Simulation summary

| Compound | Symmetry | Case | Functional | Remark | Formation energy [eV] |
|---|---|---|---|---|---|
| Se2SnZn | Pmmn | neutral selenium vacancy (4-fold site), 32-atom cell, from the pure elements | DFT (PBEsol) | - | 2.60 |
| YMnPt6 | P4/mmm | neutral H interstitial, 32-atom cell, from the pure elements | SevenNet-0 (machine-learned potential) | - | 0.32 |
| InAlPSb | Pmc21 | neutral In vacancy, 32-atom cell, from the pure elements | AM05 | doubtful: it includes the strain energy of another functional's geometry | 2.06 |
| MgSc2Zn | P4/mmm | neutral Zn-on-Sc antisite, 32-atom cell, from the pure elements | HSE06 hybrid DFT | doubtful: it includes the strain energy of another functional's geometry | 0.55 |
| Al3Cu2PtZr3 | P31m | neutral copper vacancy, 27-atom cell, from the pure elements | HSE06 hybrid DFT | doubtful: it includes the strain energy of another functional's geometry | 2.21 |
| BaIrO6Rh | P312 | neutral rhodium self-interstitial, 27-atom cell, from the pure elements | PET-MAD-S 1.6 (machine-learned potential) | - | -1.55 |
| AgCa4Pt3 | R-3m | neutral calcium antisite on the platinum site (8-fold site), 32-atom cell, from the pure elements | r2SCAN+SOC | doubtful: it includes the strain energy of another functional's geometry | 2.15 |
| AlAs6Ga2In3 | Pmm2 | neutral aluminum antisite on the gallium site, 24-atom cell, from the pure elements | r2SCAN+SOC | doubtful: it includes the strain energy of another functional's geometry | -0.39 |